When t-PbZr$_{0.5}$Ti$_{0.5}$O$_3$(001) (space group P4mm) between TiN(001) electrodes in short circuit (16 cation planes thick, ending in (Zr,Ti)O2 below and PbO above, ordered alloy, rock-salt TiN strained to fit the film, abrupt single-domain model, polarized away from the top interface, at the interface that the polarization points away from) is calculated with r2SCAN+rVV10 (remark: not checked against measurements; the electrode is strained by up to 5.5%), the density of atomic contacts across the interface between film-side O and electrode-side Ti is 6.3 per nm², the closest O(film)···Ti(electrode) contact is 1.76 Å, the average length of interfacial contacts between O atoms of the film and Ti atoms of the electrode is 1.78 Å, the density of atomic contacts across the interface between film-side Pb and electrode-side Ti is 31.4 per nm², the closest Pb(film)···Ti(electrode) contact is 3.12 Å and the average length of interfacial contacts between Pb atoms of the film and Ti atoms of the electrode is 3.56 Å.